Computed values

ordered Ba₀.₂₅Ca₀.₇₅S [P4/mmm, tetragonal]; r2SCAN+rVV10; B0 56 GPa